Computed values

Task: estimate the r2SCAN ΔSCF on r2SCAN+rVV10 geometries result for a surface Zn atom (bonded to H and 3 O; 1.4 Å below the adsorbate-free surface's top heavy atom) beside reacted SiH3(NiPr2) (split into C6H16NSi (on Ga and O) and H (on Zn)) on bare amorphous InGaZnO4 (coverage 0.86 per nm²) (remark: its lab check passed, but had no case like this; one small patch, and a learned potential made the glass; its calibration, in a metal, may not carry over; other products may be lower).
Answer: zinc 2p3/2 ionisation energy referred to the adsorbate-free surface's vacuum level after calibration against a single measured line 1026.93 eV